{"formula": "the gas-phase dissociative electron attachment e⁻ + VO2(OH) → VO2 + OH⁻", "xc": "r2SCAN-D4//ωB97X-D3(BJ)", "remark": "not checked against measurements", "thermodynamic threshold energy at 0 K [eV]": 3.12}
{"formula": "polar orthorhombic (Pca21) ZrO2 with Sc on 12.5% of the cation sites and compensating vacancies on 3.12% of the O sites", "case": "stress-free, one quasi-random Zr28Sc4O62 cell", "xc": "DFT-r2SCAN", "remark": "not checked against measurements; the polar phase is strongly distorted", "bulk modulus K (VRH) [GPa]": 196, "arithmetic mean of the Voigt and Reuss shear moduli [GPa]": 83}
{"formula": "rutile SnO2", "case": "Si interstitial defect", "xc": "r2SCAN with HSE06 band edges", "remark": "a lower state may be missing; a further charge may be stable", "highest stable charge q [e]": 4, "lowest thermodynamically stable charge state [e]": 0.00}
{"formula": "Pbcn-phase HfO2 with Ce substituting 6.25% of the cations", "case": "clamped to the polar phase's (001) plane at +2% biaxial strain, in its own lowest orientation, one quasi-random Hf30Ce2O64 cell", "xc": "DFT-r2SCAN", "remark": "not checked against measurements", "relative energy with respect to the ferroelectric Pca2_1 film [meV per formula unit]": 80.1}
{"formula": "a-InGaZnO4", "case": "O atom (bonded to 2 In, 1 Ga and 1 Zn; 2.86 Å from the defect) at interstitial H (charge +1; as a hydroxyl; nearest metals In at 2.5 Å, In at 2.7 Å, Ga at 2.7 Å, Ga at 2.9 Å and In at 3.1 Å)", "xc": "HSE06 on r2SCAN geometries", "remark": "such values missed their lab check; a learned potential made the glass", "C_Q(¹⁷O) [MHz]": 2.66}
{"formula": "hexagonal AlN", "sg": "P63mc", "case": "wurtzite structure, under a constant hydrostatic pressure of 8 GPa, in shear on (0001) along [1-100], other stresses relaxed, stress and strain counted from the hydrostatic state", "xc": "DFT-r2SCAN", "relative volume change at 21% shear strain [%]": -1.0, "relative volume change at 24.5% shear strain [%]": -1.6, "relative volume change at 28% shear strain [%]": -2.4, "relative volume change at 31.5% shear strain [%]": -3.5}
{"formula": "the gas-phase protolysis RhCp(CO)2 + HCOOH → Rh(HCOO)(CO)2 + CpH", "xc": "ωB97X-D3(BJ)", "ΔSr(T = 298 K, P = 1 bar) [J/(mol K)]": -7.0, "ΔZPE_rxn [kJ mol⁻¹]": -2.3}
{"formula": "amorphous Ga-Zn oxide (Ga:Zn = 1:2)", "case": "O atom (bonded to 1 Ga and 2 Zn at 1.81 to 1.88 Å), defect-free, quenched sample 1", "xc": "DFT-r2SCAN", "remark": "such values missed their lab check; a learned potential made the glass", "C_Q(¹⁷O) [MHz]": 4.42, "η (EFG)": 0.56}
{"formula": "amorphous HfO2 with 6.7 OH per nm²", "case": "reaction C5H13O3Si* + H2O → C5H14O3Si + OH* at a full inhibitor layer of trimethoxy(propyl)silane (bound by Si(nPr)(OMe)3 + H* → SiC5H13O2* + CH4O; 2.5 per nm²), 1.19 nm² cell, gas at 10 Pa", "xc": "transition-state theory on ωB97M-V//r2SCAN+rVV10", "remark": "r2SCAN+rVV10 missed its lab check on layers' densities and losses; one patch of a glass that a learned potential made", "Arrhenius activation energy referenced to the adsorbed state at 250 °C [eV]": 0.88, "log10 k_fwd (k_fwd in s⁻¹, adsorbed reactant) at 250 °C": 3.4, "log10 of the rate constant of the reverse reaction in s⁻¹ at 250 °C": 10.2, "Ea for desorption of the gaseous product (Arrhenius, 250 °C) [eV]": 0.90, "base-10 logarithm of the product desorption rate constant in s⁻¹ at 250 °C": 12.5, "lg of the reactive collision probability at the surface at 250 °C": -6.9}
{"formula": "cubic Ni", "sg": "Fm-3m", "case": "1/2⟨110⟩ dislocation with its line perpendicular to the Burgers vector, Burgers vector 1/2⟨110⟩, line along ⟨112⟩, glide plane (111), dipole array with cores 22 Å apart", "xc": "RPBE", "remark": "not checked against measurements", "total dislocation energy per unit length, core plus elastic [eV/Å]": 0.801, "elastic energy prefactor Kb²/(4π) of the dislocation line [eV/Å]": 0.392, "dislocation excess volume per unit length [Å³/Å]": 2.7}
{"formula": "bare ruthenium(0001)", "case": "reaction C2H5S* → C2H4 + SH* at a full inhibitor layer of ethanethiol (bound by EtSH → C2H5S* + ½ H2; 6.3 per nm²), 1.57 nm² cell", "xc": "transition-state theory on rev-vdW-DF2//r2SCAN+rVV10", "remark": "r2SCAN+rVV10 missed its lab check on layers' densities and losses; a higher saddle may lie on the way; the loss may only thin the layer; the path was followed in a higher electronic state; the saddle covers only part of the step; with estimated vibrations", "log10 of the net rate per site in s⁻¹ at 150 °C, ignoring competing reactions": -4.7, "log10 of the net rate per site in s⁻¹ at 250 °C, ignoring competing reactions": -1.3, "log10 of the net rate per site in s⁻¹ at 350 °C, ignoring competing reactions": 1.0, "log10 of the net rate per site in s⁻¹ at 450 °C, ignoring competing reactions": 2.7}
{"formula": "interstitial O2 in a-InGaZnO with In:Ga:Zn = 3:2:1", "case": "at a site beside a void where it rests at charge 0 as a triplet O2 molecule, with O bonded to no metal, and O bonded to no metal", "xc": "HISS", "remark": "a learned potential made the glass; not checked against measurements, and a related check on crystals missed; one site in one model", "effective electron correlation energy (U) [eV]": 0.75}
{"formula": "bare tungsten(110)", "case": "reaction [C4H10O3Si]H* + HfCl4 → [C4H10O3Si]HfCl3* + HCl at a full inhibitor layer of butyltrihydroxysilane (bound by Si(nBu)(OH)3 → SiC4H11O3* + ½ H2; 5.4 per nm²), less one molecule per cell,, 1.48 nm² cell", "xc": "optB88-vdW//r2SCAN+rVV10", "remark": "not checked against measurements; the reference layer relaxed to a lower form; the separated products may be too high", "overall reaction energy, separated reactants to separated products [eV]": 0.30}
{"formula": "a-Ga-Zn-O (Ga:Zn = 1:5) containing an O_i defect", "case": "at a site where it rests at charge 0 as a peroxide ion, with O bonded to Zn at 1.99 Å, Zn at 2.02 Å, and O bonded to Zn at 2.05 Å, Zn at 2.12 Å", "xc": "DD-PBE0", "remark": "a learned potential made the glass; not checked against measurements, and a related check on crystals missed; a single hole may be bound too weakly; one site in one model", "Ec − ε(−/0) [eV]": 1.65, "Ec − ε(2−/−) [eV]": 1.73, "ε(−/0) − Ev [eV]": 1.91, "ε(2−/−) − Ev [eV]": 1.83}
{"formula": "amorphous InZnO_x (In/Zn = 2/1)", "case": "In atom (neighbours O at 2.02, 2.07, 2.10, 2.29 and 2.37 Å; nearest metal Zn at 2.78 Å; 2.72 Å from the defect) at an O vacancy holding one H (charge 0; as H on metal; the missing O was bonded to 3 In; nearest metals In at 2.0 Å, In at 2.0 Å, In at 2.7 Å, In at 3.4 Å and In at 3.5 Å)", "xc": "HSE06 on r2SCAN geometries", "remark": "not checked against measurements; a learned potential made the glass; it may ionize in a larger cell; this method's Ga and In couplings were 30 to 70% too small in two measured radicals; the isotropic part lacks core polarization; this form is never the stable one in HSE06", "A_iso(¹¹⁵In) [MHz]": -36.3, "¹¹⁵In HFCC (smallest-magnitude principal component) [MHz]": -21.7, "¹¹⁵In hyperfine coupling tensor principal component (intermediate in magnitude) [MHz]": -43.6, "largest-magnitude principal value of the ¹¹⁵In hyperfine tensor [MHz]": -43.7}
{"formula": "H at an interstitial site in amorphous In-Ga-Zn oxide (In:Ga:Zn = 1:1:4 at. ratio)", "case": "156-atom sample no. 2, Fermi level at the conduction band minimum, against ½H2", "xc": "DFT-HSE06", "remark": "a learned potential made the glass; not checked against measurements; includes a lasting rearrangement of the glass", "defect formation energy at the lowest-energy site (q = -1, OH beside two trapped electrons) [eV]": 0.32}
{"formula": "Mn_Al substitutional defect at the coincidence-site interface of RuAl(110) and TiN(111) with Ti termination of TiN", "case": "substituting on the most open Al site, one solute atom per 1.64 nm², matched at 13:21 surface cells, rotated by 11.3°, TiN strained by 1.7% and -1.2%", "xc": "DFT-r2SCAN", "remark": "not checked against measurements; an idealized interface, with no sites tried inside the TiN", "segregation energy from substitutional solution in the RuAl bulk (negative when the solute is bound) [eV]": 0.16}
{"formula": "gas-phase ion-pair formation e⁻ + TaO(OMe) → Ta(OMe)⁺ + O⁻ + e⁻", "xc": "r2SCAN-D4//ωB97X-D3(BJ)", "remark": "not checked against measurements; a ground state's spin is unsure", "thermodynamic threshold energy at 0 K [eV]": 13.23}
{"formula": "C15 Al2Ca", "sg": "Fd-3m", "case": "(001) top surface, current in that plane and perpendicular to [110], single crystal with fully diffuse surfaces", "xc": "r2SCAN + a Boltzmann size-effect model", "remark": "not checked against measurements; its bulk resistivity comes from a calculation that missed its lab check", "295 K resistivity of a 5 nm-thick film [μΩ cm]": 20.2, "295 K resistivity of a 10 nm-thick film [μΩ cm]": 15.6, "295 K resistivity of a 20 nm-thick film [μΩ cm]": 12.8}
{"formula": "face-centered tetragonal In", "case": "r2SCAN structure", "xc": "r2SCAN+SOC + Boltzmann transport with a constant mean free path", "remark": "not checked against measurements", "three-axis average of the transverse orbital MR at a field-mean free path product of 100 T nm [%]": 0.68, "three-axis average of the transverse orbital MR at a field-mean free path product of 1000 T nm [%]": 17, "longitudinal orbital magnetoresistance Δρ/ρ at Bℓ = 100 T nm, averaged over three axes [%]": 0.23, "longitudinal orbital magnetoresistance Δρ/ρ at Bℓ = 1000 T nm, averaged over three axes [%]": 6.1}
{"formula": "Cu", "sg": "Fm-3m", "case": "Cl-Cl pair (Cl on Cu's site), 108-site supercell, 4.85 Å apart, on lattice sites 4.37 Å apart, sharing 2 host neighbours", "xc": "PBEsol on rescaled r2SCAN geometries", "remark": "the same calculation in r2SCAN missed its lab check on indium's pairs in Cu and Ag; the interaction reaches far, so further shells and periodic images may matter", "Eb (positive if bound) [eV]": -0.064}
{"formula": "AbA CaC AbA CaC AbA stacking polytype of 5-layer WS2", "case": "sites lettered from the bottom, anions in capitals", "xc": "optB86b-vdW", "remark": "not checked against measurements", "calculated band gap Eg [eV]": 1.11}
{"formula": "diamond cubic Si", "sg": "Fd-3m", "case": "C on Si's site next to Pt on Si's site, charge -1, spin 1/2, about Cs symmetry, nucleus: Si with 4 Si at 2.35 to 2.37 Å, 3.8 Å from the atom with the most spin, mean of 2 alike", "xc": "DFT-HSE06", "remark": "the isotropic part lacks core polarization", "eigenvalue of A(²⁹Si) closest to zero [MHz]": -34.8, "middle principal silicon-29 HFC value by magnitude [MHz]": -36.4, "²⁹Si principal hyperfine coupling constant of largest magnitude [MHz]": -46.8}
{"formula": "H-covered Ge(110)", "case": "reaction SnCl2(g) + H* → SnHCl2* (insertion in a surface bond) at a surface Ge atom, 1.36 nm² cell", "xc": "r2SCAN+rVV10", "length of the newly formed Sn-Ge bond in the product [angstrom]": 2.64, "length of the newly formed Sn-H bond in the product [angstrom]": 1.71}